DFT results

PBEsol run on Nb5C4N in R-3m, neutral C vacancy (site 2 of 2), 40-atom cell finished: density of states within about 0.4 eV of the Fermi level = 0.386 states/eV per atom
optB88-vdW run on Pd5ScTe in P4/mmm, tetragonal, I substituting for Te (I_Te), substitution level 1/4 finished: density of states within about 0.4 eV of the Fermi level = 0.427 states/eV per atom
HSE12s run on ZnZr8N4 in P-1, triclinic, neutral Zr-site vacancy (V_Zr) (site 1 of 2), 26-site supercell finished: density of states within about 0.4 eV of the Fermi level = 0.495 states/eV per atom
MS-B86bl run on AlAu2Zr in P63/mmc, hexagonal finished: density of states within about 0.2 eV of the Fermi level = 0.501 states/eV per atom
revTPSS run on hexagonal Na3P in P63/mmc, (10-10) surface, 17.1 Å film (remark: doubtful: it includes the strain energy of another functional's geometry) finished: surface energy = 0.86 J/m2
MS-B86bl run on Mo3TaS6Se2 in P-6m2, hexagonal, I substituting for Se (I_Se), substitution level 1/8 finished: density of states within about 0.4 eV of the Fermi level = 0.175 states/eV per atom
WC run on Ba2TlPCl2 in P-6m2, (11-20) surface, 8.9 Å film finished: ionization energy = 2.89 eV
r2SCAN run on Mg6S5Se in C2/m, monoclinic finished: hole mass (harmonic mean over directions) = 0.511 m_e